formula & space group & method & result \\
\hline
tetragonal LaSnTe & No. 139 & PBE & average volume per atom 32 A^3/atom \\
tetragonal K$_{2}$Cu$_{3}$(AsO$_{4}$)$_{3}$ & No. 82 & r2SCAN & calculated E$_{gap}$ 0.0 eV \\
BaS·2H2O & P4mm & r2SCAN+rVV10 & D$_{calc}$ 3.44 g cm⁻³; energy relative to the most stable decomposition products -20 meV per atom; atomisation energy per atom 3.98 eV atom⁻¹ \\
monoclinic MnSnO$_{4}$H$_{2}$ & No. 7 & the learned potential PET-OMATPES, at its own relaxed structure and not DFT's & equilibrium volume predicted by a machine-learned interatomic potential 10.55 A^3/atom; ML-potential energy of formation for structures optimised with the same potential -1.554 eV atom⁻¹; ML-potential decomposition energy (negative if stable, all structures relaxed with the same potential) 22 meV per atom \\
defect chalcopyrite zinc gallium selenide & No. 82 & r2SCAN+D3 & formation energy from the elements -0.8 eV atom⁻¹ \\
Ba2CuSi2O7 & P-421m & r2SCAN & D$_{calc}$ 4.59 g cm⁻³; energy relative to the most stable decomposition products 23 meV per atom; atomisation energy per atom 5.90 eV atom⁻¹ \\
Li2CdGeO4 & Pmn21 & r2SCAN & net spin moment 0.0 μB per atom \\
trigonal Mg$_{4}$SnTe$_{2}$ & No. 156 & r2SCAN & average volume per atom 31 A^3/atom \\